DFT results

r²SCAN+rVV10 gives orthorhombic Au2 Cl5 K8 Te1 (Fmm2) (near configuration) (remark: doubtful: it includes the strain energy of another functional's geometry) a defect–defect interaction energy (negative if attractive) of -2.055 eV.

DFT-HSE06 predicts that trigonal Hf9 N24 Ta2 Zr13 (P31m) (near configuration) (remark: doubtful: it includes the strain energy of another functional's geometry) has a defect–defect interaction energy (negative if attractive) of 0.066 eV.

DFT-PBEsol gives triclinic Br3 F3 In1 O3 Sn5 (P1) (near configuration) a defect–defect interaction energy (negative if attractive) of -0.454 eV.

DFT-HSE06 predicts that rhombohedral Au5 Pt1 Zn2 (R3m) (middle dopant pair) (remark: doubtful: it includes the strain energy of another functional's geometry) has a defect–defect interaction energy (negative if attractive) of 0.256 eV.

r²SCAN+D3(BJ)-ATM gives monoclinic I1 Mg2 S2 Te5 Zn6 (Cm) (middle dopant pair) (remark: doubtful: it includes the strain energy of another functional's geometry) a defect–defect interaction energy (negative if attractive) of -0.622 eV.

GFN1-xTB (tight binding) predicts that triclinic Nb5 Pd1 Se8 (P1) (near configuration) (remark: doubtful: it includes the strain energy of another functional's geometry) has a defect–defect interaction energy (negative if attractive) of -0.152 eV.

DFT-PBEsol predicts that triclinic Al9 As2 Ga6 P10 Sb3 (P1) (two solute atoms far from each other) (remark: doubtful: the reference from which the result counts may be unsound) has a defect–defect interaction energy (negative if attractive) of 0.025 eV.

MACE-MPA-0 (machine-learned potential) gives triclinic In3 Mg19 Sn2 (P1) (two solute atoms far from each other) a defect–defect interaction energy (negative if attractive) of -0.042 eV.

DFT-PBEsol predicts that triclinic Fe3 Nb3 O11 S1 (P1) (near configuration) (remark: not the ground state; doubtful: the cells may differ in a second way, such as a distortion that only some of them made, so their differences needn't come from the stated change) has a defect–defect interaction energy (negative if attractive) of -0.595 eV.

DFT-r2SCAN gives monoclinic Bi10 O12 Se9 Sn2 (Cm) (two solute atoms far from each other) (remark: doubtful: the cells may differ in a second way, such as a distortion that only some of them made, so their differences needn't come from the stated change) a defect–defect interaction energy (negative if attractive) of -0.441 eV.

DFT (LDA) gives monoclinic As1 S4 Sc8 Se7 (C2) (two solute atoms far from each other) (remark: doubtful: it includes the strain energy of another functional's geometry) a defect–defect interaction energy (negative if attractive) of -0.097 eV.

DFT (LDA) predicts that tetragonal Mo1 Rh11 Ti4 (P4/mmm) (middle dopant pair) (remark: doubtful: it includes the strain energy of another functional's geometry) has a defect–defect interaction energy (negative if attractive) of 0.060 eV.